## Co2PtNi3 (010) [Amm2, No. 38], 7.7 Å thick film
HSEsol results
remark: doubtful: the run may have ended in a false, metastable or unconverged electronic or spin state
magnetic moment per atom: 1.2 Bohr magnetons per atom

## WCoPt2 [Cmcm]
MACE-MPA-0 (machine-learned potential) results
formation energy per atom: -0.2 eV/atom

## V2CoNi2Si4 [P3m1, No. 156]
r2SCAN meta-GGA results
density of states N(E) averaged over approximately EF ± 0.4 eV: 0.487 states/eV per atom
spin polarisation near the Fermi level: 28.19 %
largest on-site spin moment: 0.742 Bohr magnetons

## Ti2HfMoC4 (010) [C2/m, No. 12], 4.6 Å thick film
PET-OMAD-S (machine-learned potential) results
surface energy per unit area: 3.6 J/m²

## Hf2NbCr2N5 [R3m, No. 160], O-on-N substitution (next to 3 Hf and 3 Nb), 1 of 20 replaced
HSE06 hybrid DFT results
net μ_spin per cell: 21.28 Bohr magnetons
largest on-site spin moment: 2.661 Bohr magnetons

## Mo3VSe8 [P-6m2, No. 187]
rVV10 results
density of states N(E) averaged over approximately EF ± 0.4 eV: 0.175 states/eV per atom
spin polarisation near the Fermi level: -25.32 %
largest on-site spin moment: 0.925 Bohr magnetons

## InAs [P4_2/mnm, No. 136], neutral In self-interstitial, supercell size: 32 atoms, chemical potential limit: In-rich
SOGGA results
remark: doubtful
defect formation enthalpy ΔHf: 1.1 eV

## ordered Ba0.5Ca0.5S (11-20) [P6_3/mmc, No. 194], 10.4 Å thick film
DFT (PBEsol) results
E_vac − E_VBM: 3.9 eV

## Cu2ZnSiS3Te [Cm, No. 8]
r2SCAN meta-GGA results
mean atomic volume: 20 Å³/atom

## LaCo4Al [P-6m2, No. 187]
HISS results
remark: doubtful: the cell isn't fully relaxed
density of states N(E) averaged over approximately EF ± 0.4 eV: 0.402 states/eV per atom
spin polarisation near the Fermi level: -15.37 %
largest on-site spin moment: 2.369 Bohr magnetons

## ordered Ge0.5Si5.5C [Cm, No. 8]
MS-PBEl results
density of states N(E) averaged over approximately EF ± 0.4 eV: 0.037 states/eV per atom

## YCu3Al2 [Cmcm], neutral Cu-on-Al antisite, 24-atom cell, from the pure elements
PET-OMat-S (machine-learned potential) results
defect formation enthalpy ΔHf: 0.6 eV